Task: estimate the r²SCAN+SOC result for a (110)-oriented surface of Sc5Ag4In (P4/mmm, No. 123) (7.2-Å-thick slab).
Answer: work function 3.7 eV

Q: What does optPBE-vdW give for the (001) surface of Mn3Co2 (C2/c) (8.7 Å film) (remark: doubtful)?
A: The work function is 4.6 eV.

Q: What does GGA-PBEsol give for a (100)-oriented surface of Au2Cu (Pnma, No. 62) (8.3-Å-thick slab)?
A: The work function is 4.9 eV.

Q: What does r²SCAN+rVV10 give for a (110)-oriented surface of Ru2CoNi2Al5 (P4mm, No. 99) (8.3-Å-thick slab)?
A: The work function is 5.0 eV.

Q: What does r²SCAN give for a (311)-oriented surface of VPt3 (Pm-3m, No. 221) (7.0-Å-thick slab) (remark: doubtful)?
A: The work function is 5.1 eV.

Q: What does MVS give for a (0001)-oriented film of CoNi2 (~12 Å slab cut parallel to {111} of the cubic parent structure, with Pt occupying the outermost Ni sites)?
A: The work function is 4.9 eV.

Q: What does GGA-PBEsol give for a (0001)-oriented surface of Ir2In3 (P-3m1, No. 164) (16.5-Å-thick slab)?
A: The work function is 4.3 eV.

Q: What does r²SCAN+rVV10 give for a (100)-oriented surface of LaCoAl (Pbcm, No. 57) (5.6-Å-thick slab)?
A: The work function is 2.2 eV.

Q: What does vdW-DF-C09 give for a (10-10)-oriented surface of Y3IrAg2 (P-3m1, No. 164) (12.8-Å-thick slab)?
A: The work function is 2.9 eV.

Q: What does r²SCAN give for a (10-10)-oriented surface of PdNiSn2 (P-3m1, No. 164) (10.4-Å-thick slab)?
A: The work function is 4.4 eV.

Q: What does r²SCAN give for a (110)-oriented surface of Ba2GaSn6 (Fm-3m, No. 225) (7.2-Å-thick slab)?
A: The work function is 3.4 eV.

Task: estimate the DFT-LDA result for a (10-10)-oriented surface of Ta2NiAl3 (P63/mmc, No. 194) (13.2-Å-thick slab).
Answer: work function 4.1 eV

Q: What does GGA-PBEsol give for the (101) surface of Y4Ag (I4/mmm) (10.4 Å film)?
A: The work function is 2.9 eV.

Task: estimate the r²SCAN result for a (100)-oriented surface of Nb2Al3 (C2/m, No. 12) (3.5-Å-thick slab).
Answer: work function 3.8 eV

Task: estimate the DFT-LDA result for the (11-20) surface of Ni2AgAl3 (P3m1) (5.6 Å film).
Answer: work function 4.4 eV

Task: estimate the SG4 result for a (110)-oriented surface of Ti3MoNi2 (P4/mmm, No. 123) (6.6-Å-thick slab).
Answer: work function 4.3 eV

Q: What does WC give for a (10-10)-oriented surface of lithium-intercalated graphite (LiC6) (3.7-Å-thick slab)?
A: The work function is 6.2 eV.

Task: estimate the GGA-PBEsol result for a (100)-oriented film of YAu (thickness ≈ 11 Å, Co substituted for the outermost Au).
Answer: work function 3.2 eV

Q: What does HSE give for a (101)-oriented surface of Co2TlSe2 (I4/mmm, No. 139) (10.9-Å-thick slab) (remark: doubtful)?
A: The work function is 5.0 eV.

Task: estimate the GGA-PBEsol result for the (110) surface of Zr6N5 (C2/m) (4.6 Å film).
Answer: work function 3.4 eV

Task: estimate the TASK result for the (110) surface of MgScNiCu (F-43m) (8.8 Å film).
Answer: work function 3.3 eV

Task: estimate the GGA-PBEsol result for a (10-10)-oriented surface of Zr6VGa2 (P-62m, No. 189) (6.5-Å-thick slab).
Answer: work function 3.7 eV

Q: What does optPBE-vdW give for a (100)-oriented surface of AlAsO4 (P21, No. 4) (13.3-Å-thick slab) (remark: doubtful: a missing or small moment may come from starting with too little spin, or none)?
A: The work function is 7.5 eV.

Task: estimate the HSE result for a (010)-oriented surface of TiWB2 (Pmc21, No. 26) (4.5-Å-thick slab).
Answer: work function 4.5 eV